DFT results

1. CrGeTe3, antimony substituting for germanium in a sheet, 1 of 6 replaced: DFT (PBE) (remark: doubtful) E_vac − E_VBM 4.91 eV
2. AlGa3Sb4(11-20) (space group P3m1), 10.8 Å thick layer: DFT (PBEsol) E_vac − E_VBM 4.80 eV